Calculated properties

Compound & Symmetry & System & Functional & Remark & Result \\
\hline
Si2CN4 & Aea2, no. 41 & point defect As_{Si} & r2SCAN with HSE06 band edges & further charges may be stable & unpaired-electron count n_unp at a net charge of +1 0.00; unpaired-electron count n_unp at a net charge of 0 1; unpaired-electron count n_unp at a net charge of -1 0.00 \\
elemental silicon & - & As_{Si}-As_{Si} pair & hybrid DFT (HSE06) & - & (2+/+) double donor level above the valence band 0.56 eV; (2+/+) double donor level below the conduction band 0.58 eV; (+/0) donor level above the valence band 0.85 eV; (+/0) donor level below the conduction band 0.30 eV \\
boron nitride & P63/mmc, no. 194 & interstitial H (H_{i}) diffusion, hexagonal, singly negative & DFT (r2SCAN) & - & barrier to migration along the (0 0 1) plane 0.35 eV \\
Sr4Cu2O7 & P21/c & Sr vacancy, site 4e at 0.29 0.73 0.44 & hybrid DFT (HSE06) & - & (0/2-) transition level above the valence band 1.21 eV; (0/2-) transition level below the conduction band 0.96 eV \\
Al4Sc2Sr6O15 & C2, no. 5 & point defect Mg_{Al}, 4c site (0.19, 0.04, 0.76) & r2SCAN with HSE06 band edges & further charges may be stable & unpaired-electron count n_unp at a net charge of +1 0.00; unpaired-electron count n_unp at a net charge of 0 1; unpaired-electron count n_unp at a net charge of -1 0.00 \\
Li8TaNb7O24 & R3 & Ti on Ta's site & r2SCAN with HSE06 band edges & further charges may be stable & emission bandwidth at 300 K for electron capture by a center of charge 0 0.71 eV \\
Ca2SiS4 & Pnma & S vacancy, site 8d at 0.17 0.54 0.27 & DD-RSH-CAM & further charges may be stable & (2+/+) double donor level above the valence band 2.19 eV; (2+/+) double donor level below the conduction band 3.09 eV; (+/0) donor level above the valence band 2.51 eV; (+/0) donor level below the conduction band 2.77 eV \\
Ba7ZrB6O18 & R-3, no. 148 & point defect K_{Ba}, Wyckoff position 18f (0.04, 0.47, 0.31) & hybrid DFT (HSE06) & further charges may be stable & (0/-) acceptor level above the valence band 0.70 eV; (0/-) acceptor level below the conduction band 5.04 eV \\